Relaxed structures from a DFT study of interstitial Pt in Si (Fd-3m)

They can include metastable forms and reference structures, such as a clean host or a free molecule. Learned potentials proposed many of the starting structures, and made any amorphous part.

A periodic cell (PtSi216), relaxed in HSE06:
217
Lattice="16.3327 0 0 0 0 16.3327 0 -16.3327 0" pbc="T T T"
Si 6.167 -15.611 0.548
Si 3.347 -12.908 0.624
Si 8.87 -2.098 0.624
Si 0.658 -15.656 0.671
Si 11.571 -15.656 0.678
Si 8.873 -12.905 0.699
Si 14.29 -12.93 0.682
Si 0.671 -10.202 0.678
Si 6.121 -10.206 0.678
Si 11.579 -10.199 0.681
Si 3.399 -7.491 0.677
Si 8.848 -7.487 0.682
Si 14.297 -7.481 0.679
Si 0.687 -4.757 0.68
Si 6.121 -4.787 0.671
Si 11.576 -4.774 0.678
Si 3.431 -2.014 0.708
Si 14.286 -2.046 0.676
Si 10.231 -14.283 2.045
Si 15.65 -14.289 2.045
Si 4.722 -14.159 2
Si 2.028 -11.561 2.037
Si 12.935 -11.563 2.042
Si 7.495 -11.547 2.045
Si 4.763 -8.846 2.04
Si 10.214 -8.842 2.042
Si 15.647 -8.845 2.041
Si 2.033 -6.137 2.038
Si 7.489 -6.127 2.045
Si 12.932 -6.131 2.041
Si 4.768 -3.442 2.046
Si 10.217 -3.416 2.037
Si 15.641 -3.412 2.038
Si 2.003 -0.677 2.046
Si 7.618 -0.722 2
Si 12.932 -0.682 2.04
Pt 5.443 -0.002 2.721
Si 8.886 -15.657 3.398
Si 14.29 -15.651 3.404
Si 3.27 -15.611 3.444
Si 0.672 -12.917 3.407
Si 6.121 -12.891 3.398
Si 11.581 -12.921 3.406
Si 3.4 -10.206 3.399
Si 8.856 -10.197 3.406
Si 14.289 -10.203 3.404
Si 0.675 -7.491 3.402
Si 6.126 -7.488 3.404
Si 11.575 -7.488 3.404
Si 3.394 -4.787 3.399
Si 8.86 -4.773 3.407
Si 14.286 -4.77 3.402
Si 6.167 -2.174 3.444
Si 0.658 -2.051 3.399
Si 11.571 -2.045 3.399
Si 7.458 -14.319 4.736
Si 2.016 -3.429 4.745
Si 12.935 -14.288 4.768
Si 2.019 -14.235 4.82
Si 10.201 -11.576 4.764
Si 15.646 -11.56 4.766
Si 4.768 -11.547 4.773
Si 12.925 -8.853 4.765
Si 2.041 -8.846 4.762
Si 7.49 -8.842 4.768
Si 4.768 -6.127 4.766
Si 10.218 -6.132 4.766
Si 15.643 -6.135 4.763
Si 7.543 -3.426 4.82
Si 12.931 -3.404 4.762
Si 10.231 -0.677 4.773
Si 15.65 -0.677 4.766
Si 4.722 -0.722 4.896
Si 0.672 -15.648 6.138
Si 11.581 -15.649 6.134
Si 8.827 -12.95 6.105
Si 14.293 -12.927 6.128
Si 0.681 -10.205 6.126
Si 6.129 -10.197 6.134
Si 11.563 -10.214 6.125
Si 3.404 -7.487 6.125
Si 8.851 -7.485 6.128
Si 14.285 -7.492 6.126
Si 0.668 -4.777 6.125
Si 6.13 -4.773 6.138
Si 11.573 -4.763 6.126
Si 3.347 -2.098 6.147
Si 14.29 -2.041 6.125
Si 6.121 -15.657 6.164
Si 3.421 -12.905 6.151
Si 8.873 -2.024 6.151
Si 4.768 -14.283 7.508
Si 10.201 -14.291 7.479
Si 15.646 -14.289 7.496
Si 2.041 -11.557 7.498
Si 7.487 -11.576 7.479
Si 12.928 -11.569 7.486
Si 4.764 -8.842 7.492
Si 10.209 -8.85 7.486
Si 15.651 -8.847 7.487
Si 2.04 -6.128 7.485
Si 7.489 -6.132 7.496
Si 12.93 -6.126 7.487
Si 4.759 -3.416 7.494
Si 10.221 -3.403 7.498
Si 15.649 -3.405 7.485
Si 2.028 -0.685 7.494
Si 7.495 -0.677 7.508
Si 12.935 -0.681 7.492
Si 3.4 -15.656 8.849
Si 11.563 -12.93 8.841
Si 8.847 -10.214 8.841
Si 14.29 -10.209 8.847
Si 0.679 -7.486 8.848
Si 11.569 -7.488 8.847
Si 14.291 -4.766 8.848
Si 6.121 -2.045 8.849
Si 14.289 -15.652 8.852
Si 8.856 -15.649 8.858
Si 0.681 -12.929 8.85
Si 6.129 -12.921 8.858
Si 3.403 -10.199 8.856
Si 6.126 -7.488 8.852
Si 3.4 -4.774 8.853
Si 8.849 -4.763 8.85
Si 0.671 -2.045 8.853
Si 11.579 -2.041 8.856
Si 2.041 -14.293 10.209
Si 7.49 -14.288 10.213
Si 12.925 -14.29 10.203
Si 4.764 -11.563 10.213
Si 10.209 -11.569 10.206
Si 15.651 -11.568 10.208
Si 7.488 -8.853 10.203
Si 2.04 -8.841 10.214
Si 12.93 -8.847 10.208
Si 4.763 -6.131 10.21
Si 10.21 -6.126 10.208
Si 15.653 -6.125 10.209
Si 2.038 -3.407 10.206
Si 7.485 -3.404 10.209
Si 12.937 -3.405 10.214
Si 4.763 -0.682 10.209
Si 10.214 -0.681 10.213
Si 15.647 -0.682 10.21
Si 0.675 -15.653 11.564
Si 6.126 -15.651 11.567
Si 11.575 -15.652 11.567
Si 3.404 -12.93 11.568
Si 8.851 -12.927 11.571
Si 14.285 -12.929 11.563
Si 0.679 -10.207 11.569
Si 6.126 -10.203 11.567
Si 11.569 -10.209 11.568
Si 3.401 -7.481 11.574
Si 8.849 -7.492 11.563
Si 14.291 -7.486 11.569
Si 0.68 -4.765 11.571
Si 6.125 -4.77 11.564
Si 11.571 -4.766 11.569
Si 3.399 -2.046 11.564
Si 8.848 -2.041 11.568
Si 14.297 -2.044 11.574
Si 4.768 -14.289 12.928
Si 10.218 -14.289 12.924
Si 15.643 -14.292 12.92
Si 2.04 -11.57 12.927
Si 7.489 -11.56 12.923
Si 12.93 -11.568 12.929
Si 4.763 -8.845 12.924
Si 10.21 -8.847 12.929
Si 15.653 -8.846 12.93
Si 2.042 -6.119 12.936
Si 7.485 -6.135 12.92
Si 12.932 -6.125 12.93
Si 4.76 -3.412 12.918
Si 10.207 -3.405 12.927
Si 15.658 -3.403 12.936
Si 2.033 -0.685 12.918
Si 7.489 -0.677 12.928
Si 12.932 -0.682 12.924
Si 3.394 -15.656 14.268
Si 14.286 -15.653 14.285
Si 8.86 -15.648 14.282
Si 0.668 -12.93 14.278
Si 6.13 -12.917 14.282
Si 11.573 -12.929 14.292
Si 3.4 -10.202 14.281
Si 8.849 -10.205 14.292
Si 14.291 -10.207 14.289
Si 0.68 -7.484 14.291
Si 6.125 -7.491 14.285
Si 11.571 -7.486 14.29
Si 3.402 -4.757 14.298
Si 8.847 -4.777 14.278
Si 14.294 -4.765 14.291
Si 6.121 -2.051 14.268
Si 0.687 -2.043 14.298
Si 11.576 -2.045 14.281
Si 2.016 -14.31 15.626
Si 7.543 -14.235 15.629
Si 4.759 -11.561 15.639
Si 2.038 -8.849 15.648
Si 4.76 -6.137 15.643
Si 7.468 -3.429 15.626
Si 12.929 -3.407 15.648
Si 4.768 -0.677 15.613
Si 10.217 -0.685 15.639
Si 15.641 -0.685 15.643
Si 12.931 -14.293 15.652
Si 10.221 -11.557 15.652
Si 15.649 -11.57 15.65
Si 7.485 -8.846 15.651
Si 12.937 -8.841 15.65
Si 10.207 -6.128 15.65
Si 15.658 -6.119 15.652
Si 2.062 -3.383 15.672
